{"compound": "CHCCHCO adsorbed on Co(0001)", "method": "rev-vdW-DF2", "nearest surface Co distance from adsorbate C [Å]": 1.93, "nearest surface Co distance from adsorbate O [Å]": 1.99, "d_C–H of the adsorbed species [Å]": 1.10, "longest carbon-carbon bond length in the adsorbate [Å]": 1.44, "d_C–O of the adsorbed species [Å]": 1.29}
{"compound": "EtCp adsorbed on Al/Co-terminated CoAl(110)", "method": "rev-vdW-DF2", "nearest surface Co distance from adsorbate C [Å]": 2.05, "nearest surface Al distance from adsorbate C [Å]": 2.38, "longest carbon-carbon bond length in the adsorbate [Å]": 1.53}
{"compound": "CH2CHCH2 adsorbed on Co/Si-terminated CoSi2(110)", "method": "rev-vdW-DF2", "nearest surface Co distance from adsorbate C [Å]": 2.04, "nearest surface Si distance from adsorbate C [Å]": 1.93, "longest intra-adsorbate C-H bond length [Å]": 1.10, "longest carbon-carbon bond length in the adsorbate [Å]": 1.50}